Calculated properties

amorphous La2O3 with one added Ag atom, total charge -1, EF halfway between the band edges, sample mean over cells with the metal at each cell's lowest-energy site / DD-PBE0 on r²SCAN geometries (remark: not checked against measurements; a learned potential made the glass; the glass settled further in some cells) / solution energy with a gas-phase Ag atom as reference -0.53 eV
amorphous Ga-Zn oxide (Ga:Zn = 1:5), O atom (bonded to 1 Ga and 2 Zn; 2.86 Å from the defect) at an O vacancy (charge 0; the missing O was bonded to 1 Ga and 2 Zn; nearest metals Ga at 1.5 Å, Zn at 1.5 Å, Zn at 2.2 Å, Zn at 3.2 Å and Zn at 3.6 Å) / HSE06 on r²SCAN geometries (remark: such values missed their lab check; a learned potential made the glass) / ¹⁷O quadrupolar coupling constant C_Q 4.64 MHz
hydroxylated m-ZrO2(-111) at a bridging OH coverage of 4.5 nm⁻², C atom (bonded to H, O and C, and to O of the surface) of intact adsorbed butanal, adsorbed at a surface density of 0.75 × 10¹⁴ per cm² / r²SCAN ΔSCF on r²SCAN+rVV10 geometries (remark: its lab check passed, but had no case like this; a bond of the surface opens) / BE(C 1s) relative to E_vac of the surface prior to adsorption (single-line experimental calibration) 292.32 eV
amorphous SiO2 slab bearing 4.1 OH per square nanometer of surface, band of the bend of CH bonded to two C and Ru (mixed with the C-C stretch of CH bonded to two C and Ru; the 2nd highest in wavenumber of 4 such; 2 modes per cell) at the reacting site before the step O-H* + O-Ru(C5H5)* → (O)2Ru* + CpH (earlier: RuCp2 binds at O-H and loses Cp as CpH), 1.5 nm² per periodic cell / rev-vdW-DF2 (remark: such values missed their lab check in r2SCAN+rVV10; one small patch, and a learned potential made the glass) / mean harmonic wavenumber weighted by IR intensity 1031 1/cm